{"compound": "4H-SiC", "space_group": "P63mc", "system": "interstitial C next to interstitial N, 4H polytype, charge 0, spin 1/2, about C1 symmetry, nucleus: Si with 4 C at 1.84 to 1.89 Å, 2.75 Å from the atom with the most spin", "method": "r2SCAN on HSE06 geometries", "remark": "this charge is never the stable one; the isotropic part lacks core polarization", "isotropic ²⁹Si hyperfine coupling a [MHz]": -109, "axial ²⁹Si hyperfine coupling b (A∥ = a + 2b) [MHz]": -7.09}
{"compound": "orthorhombic antipolar Hf0.5Zr0.5O2 (space group No. 61, Pbca) containing samarium on 12.5% of its cation sites and charge-balancing oxygen vacancies on 3.12% of its O sites", "system": "unstressed, disorder represented by a single Hf14Zr14Sm4O62 quasirandom cell", "method": "r2SCAN+rVV10", "volume per cation site [Å³]": 34.44}
{"compound": "cluster of 4 Cu atoms on the clean β-Si3N4(0001) surface", "system": "unreacted adsorbed state", "method": "HSE06+D3(BJ)//r2SCAN+rVV10", "remark": "the same calculation in r2SCAN+rVV10 missed its lab check; the program warned about an electronic state; the surface is metastable, as it has a lower form", "energy of the heaped or upright form less the flat-lying form [eV]": 0.84}
{"compound": "Rh(cod)Cp/purge/HCOOH/purge cycle for thermal ALD of Rh on Rh(211)", "system": "doses: 10 Pa for 2 s then 100 Pa for 10 s, with 5 s purges, cod: 1,5-cyclooctadiene", "method": "a mean-field microkinetic model on rev-vdW-DF2 (worse than guessing on published processes)", "remark": "this model missed its lab check; every site acts as a step edge in the model; the precursor already loosens a ligand as it lands; the model has no sink for the precursor's carbon, so any that stays limits growth; rests on which adsorbates are assumed to crowd each other; the precursor may go on decomposing, so the real window may end far lower; the film may be impure; near this end, the cycles swing, perhaps falsely, and their mean is taken", "lowest temperature of the ALD window (scanned from 50 to 400 °C) [°C]": 350}
{"compound": "unpassivated W(110) surface", "system": "reaction SiH4 → SiH3* + H* (dissociative adsorption), 1.13 nm² supercell", "method": "r2SCAN+rVV10", "remark": "not checked against measurements", "adsorption energy before reaction (negative if bound) [eV]": -3.14, "reaction energy (from the separated reactants to the product) [eV]": -3.52}
{"compound": "InGaZnO4 (amorphous, low density, 5.53 g/cm³)", "system": "O atom (bonded to 1 In, 1 Ga and 2 Zn; 3.86 Å from the defect) at interstitial H (charge +1; as a hydroxyl; nearest metals Ga at 2.4 Å, In at 2.7 Å, Ga at 2.8 Å, Zn at 2.9 Å and In at 3.5 Å)", "method": "r2SCAN meta-GGA", "remark": "not checked against measurements; a learned potential made the glass; without the cell's charged background, about 0.2 eV higher per unit of positive charge; with the core hole its sign may differ", "initial-state O 1s binding-energy shift (relative to its element's mean in the defect-free film) [eV]": 0.40, "initial-state O 1s binding-energy shift (relative to the same atom without the defect) [eV]": -0.11}
{"compound": "SiO2 on (001) silicon (model 2)", "system": "Si atom (bonded to 4 Si at 2.32 to 2.38 Å; 2.5 Å from the defect's centre; 1.4 Å into the Si from the interface) at an O vacancy with added H (charge -1; 1.1 Å into the Si from the interface) in a stack", "method": "HSE06 hybrid DFT", "remark": "one small model of the interface; the passivant doesn't stay bonded at the defect", "intrinsic-atomic-orbital (IAO) charge of Si (ground state) [e]": -0.15}
{"compound": "gas-phase dissociative electron attachment e⁻ + Sb(vinyl) → Sb⁻ + C2H3", "method": "CCSD(T)//ωB97X-D3(BJ)", "remark": "not checked against measurements", "thermochemical threshold energy at 0 K [eV]": 1.39}
{"compound": "koutekite (Cu5As2)", "system": "r²SCAN geometry, c < a < b setting", "method": "HSE06 + Boltzmann transport with a constant mean free path", "remark": "the same calculation in r2SCAN missed its lab check", "ordinary weak-field Hall coefficient at 295 K (negative if electron-like) (field along a) [×10⁻¹⁰ m³/C]": 0.698, "ordinary weak-field Hall coefficient at 295 K (negative if electron-like) (field along b) [×10⁻¹⁰ m³/C]": 1.13, "ordinary weak-field Hall coefficient at 295 K (negative if electron-like) (field along c) [×10⁻¹⁰ m³/C]": 1.54, "ordinary weak-field Hall coefficient at 295 K (negative if electron-like) (averaged over directions) [×10⁻¹⁰ m³/C]": 1.12}
{"compound": "bare tetragonal W2N(001), of the β-Mo2N type", "system": "surface N atom (bonded to 5 W; level with the surface's top heavy atom; one of 8 alike)", "method": "PBEsol ΔSCF on r2SCAN+rVV10 geometries", "remark": "its lab check passed, but had no case like this; the surface is metastable, as it has a lower form", "core-level N 1s binding energy (from the Fermi level, calibrated to one measured line) [eV]": 398.56, "core-level N 1s binding-energy shift (relative to the substrate's own line) [eV]": -0.24}
{"compound": "aqueous cleavage of the Si-O bond of Si(CH(CH3)2)(OH)2-OSiH3 (a cluster model of a low-k film or a silane's monolayer) by F⁻", "system": "microsolvated by 3 extra waters, 1 mol/L etchant, associative route", "method": "LC-ωPBE-D3(BJ)/SMD//B3LYP-D4", "remark": "this method missed its lab check; the change with temperature is unreliable", "log10 of the Eyring rate per bond in s⁻¹ (80 °C, 1 mol/L of etchant)": -1.3}
{"compound": "bare Mo(110) slab", "system": "inhibitor layer of isopropanol (bound by iPrOH → C3H7O* + ½ H2), surface cell area 1.54 nm²", "method": "r2SCAN+rVV10", "remark": "this method missed its lab check on layers' densities and losses; the full layer's count is a toss-up", "reaction energy per added molecule (from 3.3 to 3.9 per nm²) [eV]": -1.63, "reaction energy per added molecule (from 3.9 to 4.6 per nm²) [eV]": -0.82}
{"compound": "MeSH adsorbed on bare NiSi(010), in the setting Pnma, whose b is the shortest axis", "system": "coverage 0.89 per nm², reacted: split into CH3S (on Si) and H (on Si), 1 S-H bond opened", "method": "r2SCAN+rVV10", "remark": "not checked against measurements; the thin slab distorts; the surface is metastable, as it has a lower form; other products may be lower", "reactive adsorption energy from the gas (negative if exothermic) [eV]": -2.26}
{"compound": "free pair of neutral sulfur and iridium atoms", "system": "lowest electronic state found, classical scattering, repulsive part of the potential, vs. center-of-mass energy", "method": "scalar-relativistic Hartree-Fock", "remark": "not checked against measurements", "momentum-transfer cross section (at 100 eV) [Å²]": 4.01, "momentum-transfer cross section (at 300 eV) [Å²]": 2.55, "momentum-transfer cross section (at 1000 eV) [Å²]": 1.38, "momentum-transfer cross section (at 3000 eV) [Å²]": 0.705}
{"compound": "amorphous oxide of Ga and Zn in the atomic ratio 5:1", "system": "Ga atom (neighbours O at 1.83, 1.84, 1.85 and 1.86 Å; nearest metal Ga at 3.05 Å; 2.5 Å from the defect) at interstitial H (charge +1; as a hydroxyl; nearest metals Ga at 2.3 Å, Ga at 2.4 Å, Ga at 2.5 Å, Ga at 2.5 Å and Ga at 3.1 Å)", "method": "r2SCAN meta-GGA", "remark": "such values missed their lab check; a learned potential made the glass", "quadrupole coupling C_Q of ⁷¹Ga [MHz]": 20.5, "field-gradient asymmetry η": 0.33}
{"compound": "[Co(NH3)5(H2O)]²⁺(aq)", "system": "six-coordinate octahedral, total spin 3/2", "method": "ωB97M-V/SMD//B3LYP-D4 with no outer waters", "HOMO energy [eV]": -9.090, "LUMO energy (may be a diffuse state) [eV]": 0.657, "continuum solvation energy [kJ/mol]": -794.9, "dipole moment (about the center of mass) [D]": 1.88}
{"compound": "stack of α-In2Se3-type Ga2Se3 (fourfold side down), α-In2Se3-type Ga2Se3 (fourfold side up) and α-In2Se3-type Ga2Se3 (fourfold side up) (bottom to top) in AbBcA BaCcB CbAaC stacking", "system": "stacking written from the bottom layer up, anion sites capitalized", "method": "DFT-LDA", "remark": "not checked against measurements; rough, as the gap is nearly or fully closed", "computed band gap [eV]": 0.06}
{"compound": "clean (100) face of silicon with p(2×2)-ordered buckled dimers", "system": "gain peak (mostly the symmetric C-H stretch of CH3 bonded to Si) in the infrared difference spectrum (after less before, reacting groups only, field normal to the surface, 20 cm-1 line width) of the step SiMe3Cl → SiMe3* + Cl*, 1.2 nm² surface cell", "method": "r2SCAN+rVV10", "remark": "not checked against measurements; this method's intensities are noisy on Si and Ge, and weak ones by twofold or more; the product may have lower forms", "infrared intensity gained (per cell, as that of one line of the same height) [km/mol]": 1.5}
{"compound": "transition state 2 of the GaCl2(H2O)-AsH2 + OH⁻ reaction in aqueous solution (Ga–As scission, cluster model of GaAs)", "system": "3 further explicit waters, etchant at 1 mol/L, hydrolysis; at this point: H transfer", "method": "B3LYP-D4/C-PCM", "Ga-As distance (bond to the leaving group) [Å]": 4.199, "magnitude of the imaginary frequency [cm-1]": 836}
{"compound": "the gas-phase reaction GeCl3(NH2) → GeCl2(NH2) + Cl", "method": "PBE0-D3(BJ)", "Ge-Cl distance to the leaving ligand in the reactant [Å]": 2.138, "total Wiberg-Mayer bond order to the leaving ligand": 0.84, "relaxed force constant of the bond that breaks [N/m]": 249, "Bader charge on the leaving ligand in the reactant [e]": -0.54, "electronic dissociation energy to unrelaxed fragments [kJ/mol]": 381}
{"compound": "a-In–Ga–Zn–O with cation ratio In:Ga:Zn = 5:1:6", "system": "O atom (of a hydroxyl; neighbours In at 2.14 Å (which has 5 O), In at 2.20 Å (6 O), Zn at 2.47 Å (5 O); H at 0.994 Å; 0.99 Å from the defect) at interstitial H (charge +1; as a hydroxyl; nearest metals In at 2.5 Å, In at 2.7 Å, In at 2.7 Å, Zn at 2.8 Å and Zn at 3.0 Å)", "method": "r2SCAN with half a core hole", "remark": "such values missed their lab check; a learned potential made the glass", "shift of the onset of the O K-edge absorption (relative to the same atom without the defect) [eV]": 1.79, "shift of the centroid of the O K-edge absorption (relative to the same atom without the defect) [eV]": 1.86}
{"compound": "tmm adsorbed on Ru/Si-terminated CsCl-type RuSi(110)", "system": "tmm: trimethylenemethane", "method": "rev-vdW-DF2", "remark": "this method missed its lab check", "formation energy (against CH4(g) and H2(g)) [eV]": 3.47}
{"compound": "amorphous Al2O3 with 7.2 OH per nm²", "system": "MoOF4 adsorbed on a full inhibitor layer of aniline (bound by aniline + OH* → C6H6N* + H2O; 4.5 per nm²), less one molecule per cell,, 1.11 nm² cell", "method": "transition-state theory on r2SCAN+rVV10", "remark": "not checked against measurements; one patch of a glass that a learned potential made; the adsorbed precursor has a lower state, perhaps behind a barrier; the slab has a lower form; with estimated vibrations", "Arrhenius activation energy of molecular desorption (400 °C) [eV]": 1.14, "log10 of the prefactor of molecular desorption in s⁻¹ (400 °C)": 18.0, "log10 of the rate constant of molecular desorption in s⁻¹ (250 °C)": 7.1, "log10 of the rate constant of molecular desorption in s⁻¹ (400 °C)": 9.5, "log10 of the rate constant of molecular desorption in s⁻¹ (550 °C)": 11.1}
{"compound": "pseudomorphic Cu on bare ZrN(100)", "method": "r2SCAN+rVV10", "remark": "this method missed its lab check on wetting", "energy per atom to add monolayer 1 from the unstrained bulk metal (negative if it wets) [eV]": 1.15, "energy per atom to add monolayer 2 from the unstrained bulk metal [eV]": -0.47, "energy per atom to add monolayer 3 from the unstrained bulk metal [eV]": 0.36, "change in surface energy from the first monolayer, against the bulk metal [J/m²]": 1.77, "binding energy per atom of the first monolayer against free atoms (positive if bound) [eV]": 2.98}
{"compound": "AlOF in amorphous form", "system": "reaction Al(Me2amd)3* → Al vacancy + Al(Me2amd)3(g) (Me2amd = N,N'-dimethylacetamidinate) at a top Al atom (originally bonded to 4 F and 2 O), after surface restructuring, in a cell of 1.39 nm²", "method": "r2SCAN+rVV10", "remark": "not checked against measurements; a state may be metastable; one site of one small amorphous model", "desorption energy of the etch product [eV]": 3.94}
{"compound": "one Pt atom on free-standing pristine graphene, at 6% biaxial tension", "method": "r2SCAN+rVV10", "remark": "this method missed its lab check", "binding energy (at its deepest site, against the free atom, positive if bound) [eV]": 2.28, "energy relative to the free atom (at the transition state for passing through) [eV]": 2.38, "energy relative to bulk Pt (at its deepest site) [eV]": 3.83, "energy relative to bulk Pt (at the transition state for passing through) [eV]": 8.49}
{"compound": "H/Si0.5Ge0.5(100)-(2×1) (1 H per dimer atom) + HF (0.8 nm⁻²)", "system": "recoil ejection of GeH2 from the surface, kick along the outward normal to the group GeH2 as a whole, which has 1 Ge-Si and 1 Ge-Ge bonds to the surface and whose Ge lies 1.38 Å below the highest atom, 1.22 nm² cell at 0 K, one trajectory after a recoil of 5.391 eV", "method": "r2SCAN molecular dynamics", "rise of the GeH2 (at 14.8 fs) [Å]": 0.54, "rise of the GeH2 (at 29.8 fs) [Å]": 1.01, "rise of the GeH2 (at 50.8 fs) [Å]": 1.51, "rise of the GeH2 (at 85.3 fs) [Å]": 2.01, "rise of the GeH2 (at 154.3 fs) [Å]": 2.51, "rise of the GeH2 (at 289.3 fs) [Å]": 3}
{"compound": "SH⁻ + As(SH) fragmentation channel in DEA to gaseous As(SH)2", "method": "ωB97M-V//ωB97X-D3(BJ)", "remark": "not checked against measurements", "thermochemical threshold energy at 0 K [eV]": 0.27}
{"compound": "gas-phase reaction TaCl5(NHMe2) → TaCl5 + HNMe2", "method": "r2SCAN-D4//PBE0-D3(BJ)", "remark": "not checked against measurements", "bond dissociation enthalpy at 298 K [kJ/mol]": 118.4}
{"compound": "α-aluminum trifluoride", "system": "interstitial Fe", "method": "DD-RSH-CAM", "remark": "the guest may have taken a host atom's site; this charge state isn't settled", "distance from the Fe atom to its nearest neighbour, F (charge +4) [Å]": 1.83, "distance from the Fe atom to its nearest neighbour, F (charge +3) [Å]": 1.84, "distance from the Fe atom to its nearest neighbour, F (charge -1) [Å]": 1.98}
{"compound": "ion-pair production in the gas phase (e + IrH3 → IrH2⁺ + H⁻ + e)", "method": "PBE0-D3(BJ)//ωB97X-D3(BJ)", "remark": "not checked against measurements", "thermochemical threshold energy at 0 K [eV]": 11.26}
{"compound": "the reaction CH3C* → CH2C* + H* on Ru(10-11)", "method": "rev-vdW-DF2", "remark": "this method missed its lab check", "activation barrier from the adsorbed reactant [eV]": 0.61}